DFT results

1. Ni5Pt3CoFe3 [Pmm2, orthorhombic], (001) biaxial strain, ε∥ = +3%, ε⊥ = 0: PW91 density of states within about 0.4 eV of the Fermi energy 0.882 states/eV per atom, spin polarization near the Fermi level -54.27 %, largest atomic spin magnetic moment 3.046 μ_B
2. strontium titanate [Imma, orthorhombic]: HSE06 theoretical bandgap energy 3.29 eV [measured: SrTiO3 (Pm-3m): band gap = 3.2 eV (298 K)]
3. CuGeO2 [P4/nmm], at 5 GPa: GGA-PBE relative volume variation -5.925 %
4. ReMo3S4Se4 [Pm, monoclinic], -2.4% (001) biaxial strain: r2SCAN+D3(BJ) density of states within about 0.4 eV of the Fermi energy 0.212 states/eV per atom, elastic strain energy 15.17 meV/atom, mean in-plane stress σ∥ (positive = tensile) -5.478 GPa
5. SnFe4Si3 [R3, rhombohedral], uniaxial strain ∥ [0001]: +1%: GGA-PBE length of lattice vector a 6.463 Å, unit-cell parameter c 8.339 Å, ρ 7.042 g cm⁻³, ⟨dNN⟩ 2.346 Å, smallest first-neighbour distance of tin 2.537 Å, distance from Sn to its farthest first-shell neighbor 2.905 Å
6. Mg3SeTe2 [P3m1, trigonal]: GGA-PBEsol formation enthalpy -0.94 eV atom⁻¹
7. yttrium trialuminide [Fm-3m, cubic]: SevenNet-0 (machine-learned potential) atomic volume 19.1 Å^3/atom
8. ZrSSe, freestanding sheet, constrained to the PtSSe lattice: GGA-PBEsol theoretical bandgap energy 0.31 eV
9. HgPbS2 [P-4m2, tetragonal]: GGA-PBE formation enthalpy -0.23 eV atom⁻¹
10. Ni4MnLiO8 [I-4m2, tetragonal]: PBE+U formation enthalpy -1.29 eV atom⁻¹
11. Mg2SSe [P3m1, trigonal], under 2 GPa pressure: BLYP CBM effective mass 0.23 m_e
12. Sn3TiS8 [R-3m, rhombohedral]: SevenNet-0 (machine-learned potential) formation enthalpy -0.62 eV atom⁻¹
13. AlFeLa2O6 [Fm-3m, cubic]: r2SCAN+rVV10 total magnetic moment per atom 0.50 μ_B/atom
14. CuAu-ordered GaInP2 [P-4m2, tetragonal]: PBE+D3 (remark: doubtful: it includes the strain energy of another functional's geometry) formation enthalpy -0.33 eV atom⁻¹
15. ZnCoTe2 [R3m, rhombohedral]: GGA-PBEsol total magnetic moment per atom 0.38 μ_B/atom
16. SnHfS3Se [P3m1, trigonal], +2.4% uniaxial deformation along [1-100], cell otherwise fixed: GW (G₀W₀@LDA) theoretical bandgap energy 1.04 eV
17. LiZnAuSn [F-43m]: LDA atomic volume 16.7 Å^3/atom
18. Al2PAs [R3m, rhombohedral], under 2 GPa pressure: GGA-PBE hole effective mass (harmonic mean over directions) 0.287 m_e
19. ZnMnV [Ama2, orthorhombic]: RPBE atomic volume 13.4 Å^3/atom
20. Al3InN4 [P3m1, trigonal]: r²SCAN hole effective mass (harmonic mean over directions) 0.761 m_e
21. Ni3Pt3CoMn [P-4m2, tetragonal]: PET-OMat-S (machine-learned potential) (remark: without LO-TO splitting) maximum zone-center phonon frequency (no LO-TO splitting) 238 cm-1
22. Al2CdSe2Te2 [C2, monoclinic], -1.5% (001) biaxial strain: GGA-PBEsol atomic volume 28.0 Å^3/atom
23. Sr2RuFeO6 [P4/mmm]: GGA-PBEsol total magnetic moment per atom 0.47 μ_B/atom
24. Cu [Fm-3m]: GGA-PBE density of states within about 0.2 eV of the Fermi energy 0.298 states/eV per atom, mean Fermi velocity ⟨vF⟩ 10.91 10⁵ m/s
25. ZrHfSi2O8 [C222, orthorhombic], constrained to the HfZrTi2O8 lattice: GGA-PBE (remark: doubtful) hole effective mass (harmonic mean over directions) 6.748 m_e
26. GaLiF4 [R-3m, rhombohedral]: LDA theoretical lowest direct bandgap 4.494 eV
27. CuBa2S3 [P-6, hexagonal]: GGA-PBEsol density of states within about 0.2 eV of the Fermi energy 0.973 states/eV per atom
28. Mo2Hf2CN [Cmmm, orthorhombic]: GGA-PBEsol formation enthalpy -0.73 eV atom⁻¹
29. L21 SnFe2V: WC (remark: not the ground state) total magnetic moment per atom 0.23 μ_B/atom
30. Zr3HfO8 [P4/mmm], at 3 GPa: PET-OMAD-S+D3(BJ) (machine-learned potential) atomic volume 10.5 Å^3/atom
31. GaZrSrSb [Amm2, orthorhombic]: RPBE (remark: doubtful: it includes the strain energy of another functional's geometry) formation enthalpy -0.41 eV atom⁻¹
32. Zn2Au [Fm-3m, cubic]: GGA-PBEsol ρ 10.12 g cm⁻³, ⟨dNN⟩ 2.595 Å, length of lattice vector a 5.992 Å, average nearest-neighbor distance at the 4-coordinate Zn site 2.595 Å